{"formula": "clean amorphous InGaZnO₄ surface", "case": "surface Zn atom (bonded to 3 O, and to O of the adsorbate; 1.6 Å below the adsorbate-free surface's top heavy atom) beside reacted hexafluoroacetylacetone (enol) (split into C5HF6O2 (on In and Zn) and H (on O)), surface concentration Γ = 0.86 nm⁻²", "xc": "PBEsol ΔSCF on r2SCAN+rVV10 geometries", "remark": "its lab check passed, but had no case like this; one small patch, and a learned potential made the glass; its calibration, in a metal, may not carry over; other products may be lower", "core-level Zn 2p3/2 binding energy (from the vacuum level of the adsorbate-free surface, calibrated to one measured line) [eV]": 1027.36}
{"formula": "silver at the Σ27 (115)[11̄0] symmetric tilt boundary in face-centered cubic copper", "case": "X_Cu substitutional at the GB, distance to GB plane 1.4 Å, one X atom per 1.00 nm²", "xc": "r²SCAN", "remark": "this method missed its lab check", "segregation energy from a substitutional site in bulk Cu (negative if bound) [eV]": -0.04}
{"formula": "CH2OH adsorbed on Si-terminated hexagonal MoSi2(10-11)", "xc": "rev-vdW-DF2", "remark": "this method missed its lab check; the surface itself rearranges", "formation energy (against CH4(g), H2O(g) and H2(g)) [eV]": 0.79}
{"formula": "the gas-phase dissociation YCl3(PH3) → YCl3 + PH3", "xc": "r2SCAN-D4//ωB97X-D3(BJ)", "remark": "not checked against measurements", "bond dissociation energy at 0 K [eV]": 0.84}
{"formula": "YPt₂", "sg": "Fd3̄m, cubic", "case": "structure optimized with r2SCAN", "xc": "PBEsol + Boltzmann transport with a constant relaxation time", "remark": "the same calculation in r2SCAN missed its lab check on Hall coefficients for a constant mean free path", "ordinary weak-field Hall coefficient at 295 K (negative if electron-like) [×10⁻¹⁰ m³/C]": 7.80}
{"formula": "gas-phase reaction e + AlH₂Br → AlHBr + H⁺ + 2e", "xc": "B2GP-PLYP-D3(BJ)//ωB97X-D3(BJ)", "remark": "not checked against measurements", "thermochemical threshold energy at 0 K [eV]": 17.02}
{"formula": "polar orthorhombic (Pca21) ZrO2 with Ta on 6.25% of the cation sites and N on 3.12% of the anion sites", "case": "stress-free, one quasi-random Zr30Ta2O62N2 cell, single domain, axis 1 the long one and 3 along the polarization as counted from fluorite", "xc": "r²SCAN", "remark": "not checked against measurements", "piezoelectric constant e33 [C/m²]": -1.50, "piezoelectric constant e31 [C/m²]": -2.31, "piezoelectric constant e32 [C/m²]": -2.05, "piezoelectric constant e15 [C/m²]": -0.39, "piezoelectric constant e24 [C/m²]": 0.79}
{"formula": "TiO₂:Hf (rutile, 1 Hf_Ti in 8 f.u.)", "case": "(110) film clamped to the lattice of IrO2, space group Imm2, the ideal rutile cell's axes a ≤ b", "xc": "PBEsol on r2SCAN+rVV10 geometries", "remark": "this method missed its lab check; functionals give different space groups; for one orientation of the dopants", "optical permittivity along a": 7.22, "optical permittivity along b": 7.22, "optical permittivity along c": 7.63}
{"formula": "monoclinic HfO₂", "sg": "P2₁/c, monoclinic", "case": "C-for-O substitution (C_O), at the O site with 3 Hf neighbors (average distance 2.08 Å), spin moment 0 μB in the +6 charge state and 1 μB in the +5 charge state", "xc": "r²SCAN", "remark": "it has rearranged away from the named sites; one charge is never the lowest (negative U); an unsure charge correction; other motions may carry the capture; such barriers missed their lab check, and real ones can be far lower", "Marcus capture barrier (electron capture at charge +6) [eV]": 0.11}
{"formula": "outward diffusion of N at the Al/Sc-terminated Al3Sc(111) surface", "case": "1.1 N atoms/nm², from its most stable site 2.15 to 4.3 Å deep to that up to 2.15 Å deep", "xc": "rev-vdW-DF2", "remark": "not checked against measurements", "overall barrier (without zero-point energy) [eV]": 1.08, "zero-point correction to the barrier [eV]": -0.02, "rate prefactor (300 °C) [s⁻¹]": 7.2e+12}
{"formula": "gas-phase reaction SiH2F2 → SiF2 + H2", "xc": "transition-state theory on ωB97M(2)//PBE0-D3(BJ) with Lindemann falloff", "remark": "the same calculation in ωB97M-V missed its lab check on main-group rates", "log10 of the rate constant in s⁻¹ (300 °C, in 100 Pa of N2)": -20.2}
{"formula": "amorphous Al₂O₃ with 7.2 OH per 100 Å² of surface", "case": "reaction MoOF4 → MoOF3* + F* at a full inhibitor layer of acetic acid (bound by AcOH + OH* → C2H3O2* + H2O; 5.4 per nm²), less one molecule per cell,, in-plane cell area 1.11 nm², pressure of the gas 10 Pa", "xc": "transition-state theory on rev-vdW-DF2//r2SCAN+rVV10", "remark": "not checked against measurements; one patch of a glass that a learned potential made; the product can fall back, so it assumes a further step that takes 1 s; the reference layer relaxed to a lower form; the slab has a lower form; with estimated vibrations", "log10 of the net rate per site in s⁻¹, ignoring competing reactions (250 °C)": -16.9, "log10 of the net rate per site in s⁻¹, ignoring competing reactions (400 °C)": -16.3, "log10 of the net rate per site in s⁻¹, ignoring competing reactions (550 °C)": -15.9}